First-principles data

| crystal | space group | case | method | result |
|---|---|---|---|---|
| BaCoTeO$_6$(001) slab | #5 | outermost layer a half layer of Ba, subsurface 3 O | r2SCAN+U | filled surface states above valence top 0.11 eV; tensile surface stress averaged over directions -0.5 N/m |
| FeCr2Se4 | C2/m | (110) surface, ending in half a plane of Fe over Se | r²SCAN | filled surface states above valence top 0.23 eV; tensile surface stress averaged over directions -0.4 N/m |
| BaCuSF | P4/nmm | (102) surface, ending in CuF over Ba | r²SCAN | filled surface states above valence top 0.19 eV; tensile surface stress averaged over directions 1.0 N/m |
| Pb6CdTeO10 | C2221 | (011) surface, ending in 2 Pb (out of Pb2O2) over 2 O (out of Pb2O2) and PbO | r²SCAN | filled surface states above valence top 0.14 eV; tensile surface stress averaged over directions 0.2 N/m |
| BaSb2O6 | P-31m | (0001) surface, ending in half a plane of Ba over 3 O | r²SCAN | filled surface states above valence top 0.21 eV; tensile surface stress averaged over directions -0.7 N/m |
| Sr$_3$Fe$_2$WO$_9$(001) slab | #12 | outermost layer a half layer of Fe$_2$O$_2$, subsurface O | r2SCAN+U | filled surface states above valence top 0.58 eV; empty surface states below conduction bottom 0.17 eV; tensile surface stress averaged over directions 0.9 N/m |
| Ge(TeO$_3$)$_2$(001) slab | #14 | outermost layer a half layer of O, subsurface a half layer of Ge, a half layer of O and O | r²SCAN | filled surface states above valence top 0.79 eV; empty surface states below conduction bottom 0.81 eV; tensile surface stress averaged over directions -0.2 N/m |
| Ba$_3$Hf$_2$O$_7$(100) slab | #139 | outermost layer Ba$_3$Hf$_2$O$_7$, subsurface Ba$_3$Hf$_2$O$_7$ | r²SCAN | filled surface states above valence top 0.69 eV; empty surface states below conduction bottom 0.49 eV; tensile surface stress averaged over directions 1.7 N/m |
| SrGaAlTe4 | P4/nbm | (210) surface, ending in Te over Te, Te, SrGaAl and Te | r2SCAN+rVV10 | filled surface states above valence top 0.78 eV; tensile surface stress averaged over directions 0.2 N/m |
| CaLa2B10O19 | C2 | (100) surface, ending in B over O | r²SCAN | filled surface states above valence top 0.50 eV; tensile surface stress averaged over directions 1.0 N/m |
| KGaCr$_2$O$_8$(11$\bar{2}$) slab | #12 | outermost layer O, subsurface O and 2 O | r²SCAN | filled surface states above valence top 0.37 eV; tensile surface stress averaged over directions 0.4 N/m |
| CsLiCdP2O7 | Pmc21 | (110) surface, ending in 2 Cs over O | r²SCAN | filled surface states above valence top 0.37 eV; empty surface states below conduction bottom 0.27 eV; tensile surface stress averaged over directions -0.1 N/m |
| C$_{14}$H$_{18}$Cu$_2$N$_2$O$_{14}$(1$\bar{1}$0) slab | #2 | outermost layer O (out of CO), subsurface H (out of 3 H), a half layer of H, a half layer of O, a half layer of C, a half layer of O, a half layer of H, 2 H (out of 3 H), CO, C (out of CO) and C$_2$H$_2$ | r2SCAN+rVV10 | filled surface states above valence top 0.14 eV; empty surface states below conduction bottom 0.13 eV; tensile surface stress averaged over directions 0.3 N/m |
| Zr$_2$O(PO$_4$)$_2$(100) slab | #64 | outermost layer 2 O, subsurface Zr$_2$O$_5$P$_2$ | r²SCAN | filled surface states above valence top 0.41 eV; tensile surface stress averaged over directions 2.5 N/m |
| BiCuO2 | C2/m | (010) surface, ending in BiCuO2 over BiCuO2 | r²SCAN | filled surface states above valence top 0.29 eV; tensile surface stress averaged over directions 0.7 N/m |
| CaAlTaO$_5$(110) slab | #15 | outermost layer O, subsurface Ca | r²SCAN | filled surface states above valence top 0.41 eV; tensile surface stress averaged over directions -1.0 N/m |